Calculated properties

| formula | symmetry | theory | result |
|---|---|---|---|
| Ru$_{5}$VTa$_{4}$ | P4/mmm | r²SCAN | reflectance trough wavelength 640 nm; reflectivity at the bottom of the spectral dip 53 % |
| Rh$_{5}$PtTe$_{12}$ | C2/m | r²SCAN+rVV10 | Pt 5d electron count per atom (filled states) 8.9; DOS-weighted average of E − E$_{F}$ over occupied Pt 5d states -3.96 eV; Rh 4d electron count per atom (filled states) 8.3; DOS-weighted average of E − E$_{F}$ over occupied Rh 4d states -2.61 eV; Te 5s electron count per atom (filled states) 1.8; DOS-weighted average of E − E$_{F}$ over occupied Te 5s states -11.45 eV |